compound  case  theory  remark  orders of magnitude by which uptake on Mo(110) is faster than on SnO2 at 150 °C  orders of magnitude by which uptake on Mo(110) is faster than on SnO2 at 250 °C  orders of magnitude by which uptake on Mo(110) is faster than on SnO2 at 350 °C
bare Mo(110) versus hydroxylated rutile SnO2(110), with 4.7 terminal OH and 4.7 bridging OH per nm²  initial uptake of Mo(CO)6 with no inhibitor, precursor pressure at the surface 10 Pa  transition-state theory on r2SCAN+rVV10 (no better than guessing on published processes)  this method missed its lab check on sticking probabilities; first steps on ideal surfaces, not a film's selectivity; this approach missed its lab check on selectivity; uptake on Mo(110) may be too high  14.1  12.1  10.7